Compound; System; Theory; Remark; Adsorption energy (negative if bound) [eV]
MeNH2 adsorbed on bare TiN(100); coverage 0.86 per nm², intact; RPBE; "the same calculation in r2SCAN+rVV10 missed its lab check; the program warned about an electronic state"; -0.42
ZrCl4(ads) on clean Co(0001); coverage 1.19 per nm², intact; r2SCAN+rVV10; this method missed its lab check; -2.49